Q: What does DFT (r2SCAN) give for Y on the Al site (Y_Al) in aluminium nitride (AlN)?
A: The nearest-neighbour Y–N distance, charge state +1 is 2.14 Å, the displacement of Y from the lattice site in charge state +1 is 0.17 Å, the nearest-neighbour Y–N distance, charge state 0 is 2.16 Å and the displacement of Y from the lattice site in charge state 0 is 0.06 Å.

Task: estimate the B2GP-PLYP-D3(BJ)//ωB97X-D3(BJ) result for the gas-phase dissociative ionization e⁻ + AlH(OMe) → Al(OMe)⁺ + H + 2 e⁻ (remark: not checked against measurements).
Answer: thermochemical reaction threshold ΔE(0 K) 10.03 eV

Q: What does DFT (r2SCAN) give for a Zn atom (bonded to 5 O; 2.06 Å from the defect) at an O vacancy holding one H (charge -1; as H on metal; the missing O was bonded to 2 In and 2 Zn; nearest metals Ga at 1.6 Å, In at 1.6 Å, Zn at 2.1 Å, Ga at 3.2 Å and Zn at 3.4 Å) in amorphous In-Ga-Zn oxide (In:Ga:Zn = 3:1:1) (remark: not checked against measurements; a learned potential made the glass; it may ionize in a larger cell; metals trap two of the electrons, and in HSE06 such forms are almost never as stable as charge +1; without the cell's charged background, about 0.2 eV higher per unit of positive charge; with the core hole its sign may differ)?
A: The initial-state chemical shift of the Zn 1s binding energy from its mean in the defect-free film is -0.18 eV and the ΔE_B(Zn 1s, initial state) with respect to the same site in the defect-free cell is -0.32 eV.

Q: What does scalar-relativistic Hartree-Fock give for a single gas-phase pair of neutral Na and Re atoms (spin-polarized (unrestricted), lowest state found) (remark: unlike r2SCAN's)?
A: The difference between the numbers of majority- and minority-spin electrons at 2.6 Å is 6.

Q: What does r2SCAN-D4//ωB97X-D3(BJ) give for the gas-phase dissociative ionization e⁻ + AsH2(NHtBu) → AsH2 + NHtBu⁺ (rearranged) + 2 e⁻ (remark: not checked against measurements)?
A: The thermochemical reaction threshold ΔE(0 K) is 7.32 eV.

Q: What does transition-state theory on rev-vdW-DF2//r2SCAN+rVV10 give for HfCl4 adsorbed on a full inhibitor layer of (dimethylamino)trimethylsilane (bound by SiMe3(NMe2) → SiC5H14N* + ½ H2; 2.0 per nm²), less one molecule per cell, on Mo (110), bare (10 Pa gas pressure, 1.54 nm² cell) (remark: not checked against measurements; with estimated vibrations)?
A: The log₁₀ of the equilibrium fractional surface coverage of the undissociated molecule at 250 °C, reactions excluded is 0.0.

Task: estimate the hybrid DFT (HSE06) result for Al on the Cu site (Al_Cu) in cuprite red copper oxide (remark: spin-orbit coupling matters here, and is left out; a charge may not be stable).
Answer: double donor level (+2/+1) above E_v 0.23 eV and double donor level (+2/+1) below E_c 1.80 eV

Q: What does DFT (r2SCAN) give for an O atom (bonded to 3 Ga; 3.12 Å from the defect) at an O vacancy (charge +2; the missing O was bonded to 3 Ga; nearest metals Ga at 2.1 Å, Ga at 2.4 Å, Ga at 3.0 Å, Ga at 3.2 Å and Ga at 3.5 Å) in amorphous Ga2O3 (a-Ga2O3) (remark: such values missed their lab check; a learned potential made the glass; the structure isn't a minimum in HSE06; includes a lasting rearrangement of the glass)?
A: The ¹⁷O C_Q is 4.92 MHz and the quadrupolar asymmetry is 0.68.

Q: What does DFT (r2SCAN) give for wurtzite Al0.75Sc0.25N doped with Zr (6.25% of cation sites), charge-compensated by cation vacancies (2.08% of cation sites) ((0001) film, 0% biaxial strain, one Al32Sc12Zr3N48 SQS, single-domain) (remark: not checked against measurements)?
A: The elastic constant C11 is 302 GPa, the elastic constant C12 is 150 GPa, the elastic constant C13 is 124 GPa, the elastic constant C33 is 219 GPa and the elastic constant C44 is 106 GPa.

Task: estimate the PBE0-D3(BJ)//ωB97X-D3(BJ) result for the gas-phase ion-pair formation e⁻ + InH2F → InH2⁺ + F⁻ + e⁻ (remark: not checked against measurements).
Answer: thermochemical reaction threshold ΔE(0 K) 8.42 eV

Task: estimate the ωB97X-D3(BJ) result for the gas-phase reaction of IrF6 with HN(CH3)2 to form Ir(N(CH3)2)F5 by proton transfer and HF elimination.
Answer: reacting Ir-F bond length in reactant 1 1.83 Å, Mayer bond order in reactant 1 of the Ir–F bond involved in the reaction 0.96, Ir Hirshfeld charge (first reactant) 0.87 e, R_H–N (reacting bond in reactant 2) 1.01 Å and Mayer bond order of the reacting H-N bond in the second reactant 0.98

Q: What does r2SCAN+rVV10//rev-vdW-DF2 give for the sublimation 1/2 Ti2(C6H12O2)2(dmae)4(s) → TiC14H32N2O4(g) (C6H12O2 has SMILES CC(C)([O-])C(C)(C)[O-]) (molecular crystal, space group P-1, Z = 1 in the primitive cell) (remark: the same calculation in rev-vdW-DF2 missed its lab check on differences between like compounds)?
A: The static sublimation energy without vibrational contributions is 124.7 kJ/mol and the latent heat of sublimation at 298 K, estimated by subtracting 2RT from the static energy is 119.7 kJ/mol.

Q: What does r2SCAN+rVV10 give for the reaction BuCCH → C6H9* + H* (by C-H scission, on the surface's metal atoms; BuCCH = 1-hexyne) on pristine TiN(100) (slab cell with a surface area of 1.16 nm²) (remark: this method missed its lab check on barriers)?
A: The reaction barrier from the adsorbed state is 1.18 eV and the transition-state energy relative to the separated reactants is 0.00 eV.

Task: estimate the r2SCAN+rVV10 result for Li adatom on freestanding h-BN (monolayer) with a four-atom pore, made by removing one N and its three neighbours, with all 6 rim atoms replaced by O (adatom at its adsorption site, supercell with 68 sheet atoms).
Answer: E_HOMO vs. vacuum level on the side with the atom -1.95 eV and LUMO energy relative to the vacuum level on the atom's side -1.53 eV

Task: estimate the PBE0-D3(BJ) result for gaseous AgH.
Answer: d(Ag-H), centre to ligand 1.624 Å, q(Ag) of the central atom, IAO 0.25 e and QTAIM atomic charge q(Ag) at the central atom 0.18 e

Q: What does hybrid DFT (HSE06) give for an O vacancy near the interface of orthorhombic Hf0.5Zr0.5O2(100) on amorphous SiO2 (3.0 Å into the orthorhombic Hf0.5Zr0.5O2 from interface 1, at a site bonded to 2 Hf + 2 Zr) (remark: one site in one model; this method missed its lab check)?
A: The isotropic 91Zr hyperfine parameter at the most spin-polarized atom in charge state -1 is 48.4 MHz.

Task: estimate the rev-vdW-DF2 result for an antiparallel MoSe2-on-WSe2 heterobilayer with AbA CbC stacking (sites lettered from the bottom, anions in capitals, strained to a common lattice, in an applied vertical field D/ε0, positive upward, atoms held fixed, steps are vacuum above minus below, without the applied field's own drop) (remark: not checked against measurements).
Answer: ΔV at D/ε_0 = -2 V/nm -2313.5 mV, ΔV at D/ε_0 = -1 V/nm -1176.1 mV, ΔV at D/ε_0 = -0.4 V/nm -493.4 mV, ΔV at D/ε_0 = 0 V/nm -38.9 mV, ΔV at D/ε_0 = 0.4 V/nm 415.8 mV and ΔV at D/ε_0 = 1 V/nm 1097.8 mV

Task: estimate the r2SCAN+rVV10//rev-vdW-DF2 result for scission of surface-bound CHOH into surface-bound CH and OH on Ir(211) (remark: the same calculation in rev-vdW-DF2 missed its lab check).
Answer: activation energy from the adsorbed reactant 0.82 eV

Q: What does DFT-PBEsol give for a Cu interstitial (Cu_i) in corundum (aluminum(III) oxide) (q = +1)?
A: The Cu–O interatomic distance (6 closest O neighbours) is 2.06 Å and the Cu–Al interatomic distance (2 closest Al neighbours) is 2.19 Å.

Q: What does HSE06 on r2SCAN geometries give for a Ga atom (with a share of the trapped electrons; neighbours O at 1.91, 1.92 and 1.95 Å; nearest metal Zn at 2.37 Å; 2.94 Å from the defect) at interstitial H (charge -1; as a hydroxyl; nearest metals Ga at 2.3 Å, Zn at 2.5 Å, Ga at 2.8 Å, Zn at 2.8 Å and Ga at 2.9 Å) in a-In–Ga–Zn–O with cation ratio In:Ga:Zn = 1:3:2 (remark: such values missed their lab check; a learned potential made the glass; metals trap two of the electrons, and in HSE06 such forms are almost never as stable as charge +1)?
A: The NQCC C_Q for Ga-71 is -27.8 MHz and the quadrupolar asymmetry is 0.03.

Q: What does hybrid DFT (HSE06) give for a Si dangling bond (backed by three Si, a model of the Pb1 centre) near the interface of Si4O5N2 on (001)-oriented Si (1.0 Å into the Si from interface 2, total charge 0, reaction: Si-H + H′2 → Si-H′ + HH′) (remark: one path at one site in one model; this method missed its lab check)?
A: The forward reaction barrier is 3.29 eV, the E_a,rev is 3.29 eV and the ΔE = E_final − E_initial is 0.00 eV.

Q: What does dielectric-dependent r2SCAN hybrid on r2SCAN geometries give for H on N's site at the threading edge (a-type) dislocation in gallium mononitride (GaN) (P63mc) (Burgers vector 1/3⟨11-20⟩, line along [0001], glide plane (1-100), core structure: 5/7 ring, one defect per 10.4 Å of line) (remark: the same calculation in r2SCAN missed its lab check in Si)?
A: The dislocation binding energy (positive = attractive), E_F at 51% of the gap above the VBM, charge 0 at the core and +2 in the bulk is 4.54 eV.

Q: What does r2SCAN+SOC give for CrB-type HfAl (r2SCAN-relaxed structure, a < c < b)?
A: The G/A (ballistic) across (001) is 0.421 ×10¹⁵ S/m², the G/A (ballistic) across (100) is 0.829 ×10¹⁵ S/m², the G/A (ballistic) across (010) is 0.404 ×10¹⁵ S/m², the G/A (ballistic) across (110) is 0.811 ×10¹⁵ S/m², the G/A (ballistic) across (101) is 0.739 ×10¹⁵ S/m² and the G/A (ballistic) across (011) is 0.417 ×10¹⁵ S/m².

Task: estimate the G₀W₀@r2SCAN + r2SCAN relaxation energies result for a Mo interstitial (Mo_i) in cubic yttrium sesquioxide (Ia-3) (remark: a lower state may be missing; less sure for a partly filled d or f shell; an unsure finite-size correction; the host's gap may be too narrow; not converged with the cell's size; not checked against measurements).
Answer: transition level (+6/+5) above E_v 0.94 eV